Task: estimate the r2SCAN+rVV10 and r2SCAN result for Ba3LaInS6 (R-3c).
Answer: centre of the most intense infrared absorption band 177 cm-1, intensity of the strongest infrared line 1694 km/mol, IR intensity summed over all modes 4787 km/mol and highest infrared-active longitudinal optical mode frequency 299 cm-1

Q: What does DFT-r2SCAN give for Na2BaSi2O6 (P2_1)?
A: The centre of the most intense infrared absorption band is 988 cm-1, the intensity of the strongest infrared line is 741 km/mol, the IR intensity summed over all modes is 5879 km/mol and the highest infrared-active longitudinal optical mode frequency is 1100 cm-1.

Q: What does r2SCAN+U and HSE06 give for BaMnTeO6 (P312)?
A: The centre of the most intense infrared absorption band is 471 cm-1, the intensity of the strongest infrared line is 2855 km/mol, the IR intensity summed over all modes is 6190 km/mol and the highest infrared-active longitudinal optical mode frequency is 716 cm-1.

Q: What does r2SCAN+rVV10 and r2SCAN give for ZnSnSbP (Cc)?
A: The centre of the most intense infrared absorption band is 322 cm-1, the intensity of the strongest infrared line is 248 km/mol, the IR intensity summed over all modes is 907 km/mol and the highest infrared-active longitudinal optical mode frequency is 343 cm-1.

Task: estimate the r2SCAN+U and HSE06 result for Magnéli phase Ti8O15.
Answer: centre of the most intense infrared absorption band 296 cm-1, intensity of the strongest infrared line 4969 km/mol, IR intensity summed over all modes 45632 km/mol and highest infrared-active longitudinal optical mode frequency 842 cm-1

Task: estimate the DFT-r2SCAN result for beta-Y2Si2O7 (C2/m).
Answer: centre of the most intense infrared absorption band 909 cm-1, intensity of the strongest infrared line 2088 km/mol, IR intensity summed over all modes 9431 km/mol and highest infrared-active longitudinal optical mode frequency 1146 cm-1

Task: estimate the r2SCAN+rVV10 and r2SCAN result for SnI2 (C2/m).
Answer: centre of the most intense infrared absorption band 69 cm-1, intensity of the strongest infrared line 186 km/mol, IR intensity summed over all modes 654 km/mol and highest infrared-active longitudinal optical mode frequency 142 cm-1

Q: What does r2SCAN+U and HSE06 give for Sr2SnMoO6 (P2_1/c)?
A: The centre of the most intense infrared absorption band is 578 cm-1, the intensity of the strongest infrared line is 1441 km/mol, the IR intensity summed over all modes is 9974 km/mol and the highest infrared-active longitudinal optical mode frequency is 754 cm-1.

Q: What does r2SCAN+rVV10 and r2SCAN give for antifluorite Rb2Te?
A: The centre of the most intense infrared absorption band is 88 cm-1, the intensity of the strongest infrared line is 148 km/mol, the IR intensity summed over all modes is 148 km/mol and the highest infrared-active longitudinal optical mode frequency is 113 cm-1.

Q: What does r2SCAN+rVV10 and r2SCAN give for Hg3AsSe4Br (P6_3mc)?
A: The centre of the most intense infrared absorption band is 139 cm-1, the intensity of the strongest infrared line is 379 km/mol, the IR intensity summed over all modes is 1136 km/mol and the highest infrared-active longitudinal optical mode frequency is 272 cm-1.

Q: What does DFT-r2SCAN give for CaAs2O6 (P-31m)?
A: The centre of the most intense infrared absorption band is 531 cm-1, the intensity of the strongest infrared line is 2786 km/mol, the IR intensity summed over all modes is 6005 km/mol and the highest infrared-active longitudinal optical mode frequency is 786 cm-1.

Q: What does DFT-r2SCAN give for stillwellite-type LaGeBO5 (P3_1)?
A: The centre of the most intense infrared absorption band is 721 cm-1, the intensity of the strongest infrared line is 998 km/mol, the IR intensity summed over all modes is 6667 km/mol and the highest infrared-active longitudinal optical mode frequency is 1104 cm-1.

Task: estimate the r2SCAN+rVV10 and r2SCAN result for Pb9(ClO4)2F16 (R-3).
Answer: centre of the most intense infrared absorption band 1098 cm-1, intensity of the strongest infrared line 2926 km/mol, IR intensity summed over all modes 13671 km/mol and highest infrared-active longitudinal optical mode frequency 1140 cm-1

Task: estimate the r2SCAN+U and HSE06 result for HfTiF6 (R-3m).
Answer: centre of the most intense infrared absorption band 503 cm-1, intensity of the strongest infrared line 1450 km/mol, IR intensity summed over all modes 2612 km/mol and highest infrared-active longitudinal optical mode frequency 621 cm-1

Task: estimate the DFT-r2SCAN result for BaCaB2O5 (P2_1/c).
Answer: centre of the most intense infrared absorption band 1091 cm-1, intensity of the strongest infrared line 1618 km/mol, IR intensity summed over all modes 6531 km/mol and highest infrared-active longitudinal optical mode frequency 1471 cm-1

Q: What does DFT-r2SCAN give for Sr2MoO5 (P1)?
A: The centre of the most intense infrared absorption band is 765 cm-1, the intensity of the strongest infrared line is 892 km/mol, the IR intensity summed over all modes is 5454 km/mol and the highest infrared-active longitudinal optical mode frequency is 899 cm-1.